When trigonal YPdPt$_2$Si$_2$ (P$\bar{3}$m1) is calculated with r2SCAN meta-GGA, the CIELAB lightness is 80, the CIELAB red-green coordinate a* is 1, the CIELAB yellow-blue coordinate b* is 16 and the CIELAB chroma is 16.

When LaCo2Si4 (Pnma) is calculated with r2SCAN meta-GGA, the CIELAB lightness is 77, the CIELAB red-green coordinate a* is 0.00, the CIELAB yellow-blue coordinate b* is 2 and the CIELAB chroma is 2.

We ran r2SCAN meta-GGA on monoclinic Ca$_2$NiSi$_2$ (C2/m) and found that its CIELAB lightness is 74, its CIELAB red-green coordinate a* is -5, its CIELAB yellow-blue coordinate b* is 6 and its CIELAB chroma is 8.

When orthorhombic Y$_3$Cu$_4$Zn$_2$ (Amm2) is calculated with r2SCAN meta-GGA, the CIELAB lightness is 77, the CIELAB red-green coordinate a* is -3, the CIELAB yellow-blue coordinate b* is -2 and the CIELAB chroma is 4.

When tetragonal Mg$_2$TiPd$_9$ (P4/mmm) is calculated with r2SCAN meta-GGA, the CIELAB lightness is 85, the CIELAB red-green coordinate a* is 0.00, the CIELAB yellow-blue coordinate b* is 7 and the CIELAB chroma is 7.

We ran r2SCAN meta-GGA on tetragonal SrAu$_2$Ga$_2$ (P4/nmm) and found that its CIELAB lightness is 87, its CIELAB red-green coordinate a* is -1, its CIELAB yellow-blue coordinate b* is 2 and its CIELAB chroma is 2.

We ran r2SCAN meta-GGA on tetragonal distrontium rhodate (I4/mmm) and found that its CIELAB lightness is 52, its CIELAB red-green coordinate a* is -4, its CIELAB yellow-blue coordinate b* is 5 and its CIELAB chroma is 6.

We ran r2SCAN meta-GGA on tetragonal La$_2$Ag$_3$AuAl$_4$ (P$\bar{4}$m2) and found that its CIELAB lightness is 79, its CIELAB red-green coordinate a* is -1, its CIELAB yellow-blue coordinate b* is 2 and its CIELAB chroma is 2.

We ran r2SCAN meta-GGA on tetragonal Hf$_4$ZnGa$_{11}$ (P4mm) and found that its CIELAB lightness is 82, its CIELAB red-green coordinate a* is 0.00, its CIELAB yellow-blue coordinate b* is -1 and its CIELAB chroma is 1.

We ran r2SCAN meta-GGA on tetragonal MgRh$_4$Sn$_3$ (I4/mmm) and found that its CIELAB lightness is 74, its CIELAB red-green coordinate a* is -1, its CIELAB yellow-blue coordinate b* is 1 and its CIELAB chroma is 1.

We ran r2SCAN meta-GGA on orthorhombic Pd$_5$Ga$_3$ (Cmmm) and found that its CIELAB lightness is 81, its CIELAB red-green coordinate a* is -2, its CIELAB yellow-blue coordinate b* is 2 and its CIELAB chroma is 3.

When monoclinic ScZr$_4$Ti (C2/c) is calculated with r2SCAN meta-GGA, the CIELAB lightness is 81, the CIELAB red-green coordinate a* is 0.00, the CIELAB yellow-blue coordinate b* is 2 and the CIELAB chroma is 2.

When trigonal HfTiCAs (P$\bar{3}$m1) is calculated with r2SCAN meta-GGA, the CIELAB lightness is 73, the CIELAB red-green coordinate a* is -2, the CIELAB yellow-blue coordinate b* is 1 and the CIELAB chroma is 2.

When tetragonal ZrPdCuSi$_2$ (I$\bar{4}$m2) is calculated with r2SCAN meta-GGA, the CIELAB lightness is 77, the CIELAB red-green coordinate a* is 0.00, the CIELAB yellow-blue coordinate b* is 1 and the CIELAB chroma is 1.

When orthorhombic Pr$_3$Zn$_{11}$ (Immm) is calculated with r2SCAN meta-GGA, the CIELAB lightness is 81, the CIELAB red-green coordinate a* is 1, the CIELAB yellow-blue coordinate b* is -1 and the CIELAB chroma is 1.

We ran r²SCAN+rVV10 on Ba2BiAs2 (Immm) and found that its CIELAB lightness is 72, its CIELAB red-green coordinate a* is 3, its CIELAB yellow-blue coordinate b* is 2 and its CIELAB chroma is 4.

When tetragonal Ca$_4$Hg$_3$Sb (I4/mmm) is calculated with r2SCAN meta-GGA, the CIELAB lightness is 81, the CIELAB red-green coordinate a* is 1, the CIELAB yellow-blue coordinate b* is 5 and the CIELAB chroma is 5.

When orthorhombic ScNiIr (Imma) is calculated with r2SCAN meta-GGA, the CIELAB lightness is 84, the CIELAB red-green coordinate a* is 0.00, the CIELAB yellow-blue coordinate b* is 2 and the CIELAB chroma is 2.

When tetragonal CaMgBi$_2$ (I4/mmm) is calculated with r²SCAN+rVV10, the CIELAB lightness is 68, the CIELAB red-green coordinate a* is -5, the CIELAB yellow-blue coordinate b* is -12 and the CIELAB chroma is 13.

We ran r2SCAN meta-GGA on Ba2Pt2In3Sn (Cm) and found that its CIELAB lightness is 75, its CIELAB red-green coordinate a* is 1, its CIELAB yellow-blue coordinate b* is 3 and its CIELAB chroma is 4.

When orthorhombic Pd$_2$Pt$_2$P (Ccc2) is calculated with r2SCAN meta-GGA, the CIELAB lightness is 79, the CIELAB red-green coordinate a* is 1, the CIELAB yellow-blue coordinate b* is 8 and the CIELAB chroma is 8.

When Sc3RuRh2Ge3 (Amm2) is calculated with r2SCAN meta-GGA, the CIELAB lightness is 72, the CIELAB red-green coordinate a* is 3, the CIELAB yellow-blue coordinate b* is -4 and the CIELAB chroma is 5.

When rhombohedral LaMgAg$_4$In$_2$ (R$\bar{3}$m) is calculated with r2SCAN meta-GGA, the CIELAB lightness is 78, the CIELAB red-green coordinate a* is 4, the CIELAB yellow-blue coordinate b* is 2 and the CIELAB chroma is 4.

We ran r2SCAN meta-GGA on monoclinic Y$_2$NbC$_2$ (C2/c) and found that its CIELAB lightness is 64, its CIELAB red-green coordinate a* is 3, its CIELAB yellow-blue coordinate b* is -3 and its CIELAB chroma is 4.

When hexagonal YNiP (P6$_3$/mmc) is calculated with r2SCAN meta-GGA, the CIELAB lightness is 68, the CIELAB red-green coordinate a* is 7, the CIELAB yellow-blue coordinate b* is 7 and the CIELAB chroma is 10.

When tetragonal Sc$_4$SiSe$_3$ (I4/mmm) is calculated with r2SCAN meta-GGA, the CIELAB lightness is 65, the CIELAB red-green coordinate a* is -1, the CIELAB yellow-blue coordinate b* is 0.00 and the CIELAB chroma is 1.

When MgHf2Zr3N6 (C2/m) is calculated with r2SCAN meta-GGA, the CIELAB lightness is 87, the CIELAB red-green coordinate a* is -8, the CIELAB yellow-blue coordinate b* is 43 and the CIELAB chroma is 44.

We ran r2SCAN meta-GGA on tetragonal Ca$_5$Pd$_2$Sb (I4/mcm) and found that its CIELAB lightness is 68, its CIELAB red-green coordinate a* is 3, its CIELAB yellow-blue coordinate b* is 2 and its CIELAB chroma is 3.

We ran r2SCAN meta-GGA on orthorhombic Rh$_2$Al (Cmcm) and found that its CIELAB lightness is 83, its CIELAB red-green coordinate a* is 2, its CIELAB yellow-blue coordinate b* is 5 and its CIELAB chroma is 5.

We ran r2SCAN meta-GGA on orthorhombic MgAgAl (Amm2) and found that its CIELAB lightness is 89, its CIELAB red-green coordinate a* is 1, its CIELAB yellow-blue coordinate b* is 0.00 and its CIELAB chroma is 1.

We ran r2SCAN meta-GGA on TaCoAl2 (P4/mmm) and found that its CIELAB lightness is 76, its CIELAB red-green coordinate a* is 2, its CIELAB yellow-blue coordinate b* is 1 and its CIELAB chroma is 2.

We ran r2SCAN meta-GGA on AuRhSnSe3 (Cmcm) and found that its CIELAB lightness is 72, its CIELAB red-green coordinate a* is 4, its CIELAB yellow-blue coordinate b* is 0.00 and its CIELAB chroma is 4.